Simulation summary

1. copper(II) sulfide in F-43m: r2SCAN ΔR between polarizations at 555 nm 0 points
2. monoclinic GaAlO3 in C2/m: r2SCAN, averaged at 300 K, over all directions avg. mh* 3.49 m_0
3. KInSb4(201) surface in C2: r2SCAN+rVV10 E_surf 0.45 J/m^2
4. Cs4Pb3Sn in P-43n, temperature: 300: r2SCAN κL,c(300 K) from DFT (r2SCAN) + phonon BTE 0.19 W/m-K
5. LiTi2N3 in Immm: a learned potential, quasi-harmonic to first order, on a structure that the potential relaxed and DFT didn't average linear thermal expansion coefficient at 300 K (machine-learning potential) 12.3 ×10⁻⁶ K⁻¹, linear thermal expansivity α averaged over 300–1000 K with a machine-learned force field 14.2 ×10⁻⁶ K⁻¹, Grüneisen parameter γ at 300 K (MLIP) 2.46, thermal pressure coefficient at 300 K from a machine-learning potential 7.88 MPa/K, linear thermal expansion coefficient along the a axis at 300 K from a machine-learning potential 11.8 ×10⁻⁶ K⁻¹, αb (300 K, MLIP) 11.2 ×10⁻⁶ K⁻¹
6. GdTa3O6 in P6322: HSE06, on the structure from r2SCAN, of the electrons alone, at long wavelengths optical birefringence from the HSE06 hybrid functional 0.904, HSE06 refractive index 2.705
7. NdTeSe in P4/nmm: r2SCAN+rVV10 B0 69 GPa
8. K5Co8S10 in P1: r2SCAN formation enthalpy -0.80 eV atom⁻¹